BaP8 (No. 2) by r²SCAN => dE_g/dP -45.6 meV/GPa, computed band-gap deformation potential dE_g/d ln V 1.84 eV, computed a_V (lowest direct gap) 1.46 eV, modulus of hydrostatic compression 40.4 GPa
Co5V3 (No. 65) by r²SCAN => elastic stiffness constant C11 303 GPa, elastic stiffness constant C12 195 GPa, elastic stiffness constant C13 175 GPa, elastic stiffness constant C22 346 GPa, elastic stiffness constant C23 109 GPa, elastic stiffness constant C33 307 GPa
KZnTiSe3 (P21/m) by r²SCAN+rVV10 => magnetization 0.079 T, spin polarisation P(E_F) 100 %
Zn2AsAt (No. 122) by r²SCAN+rVV10 => 6p orbital population per At atom (occupied states) 5.5, astatine 6p band centre (filled states only, valence band top at zero) -2.75 eV
Al7CuLa2 (No. 99) by r²SCAN => Cu–Al nearest-neighbor distance 2.42 Å, shortest Al–Al bond length 2.56 Å, La–Al nearest-neighbor distance 3.23 Å
AgCs3Po (No. 176) by r²SCAN+rVV10 => computed E_g^SOC 0.00 eV
Ca2CN2I2 (No. 12) by r²SCAN+rVV10 => magnitude of the I quadrupole coupling constant 171 MHz, maximum iodine nuclear quadrupole resonance (NQR) frequency 50.6 MHz
Ca2Ag3Sn (Fmmm) by r²SCAN => bare plasma frequency ω_pl 3.88 eV, Fermi-surface rms average of v_F 6.75 ×10⁵ m/s, resistivity–mean free path product (ρλ) 23.5 ×10⁻¹⁶ Ω m², ω_p,min 3.46 eV, plasma frequency along the direction where it is highest 4.59 eV, figure of merit ρλ along the optimal transport axis 16.2 ×10⁻¹⁶ Ω m²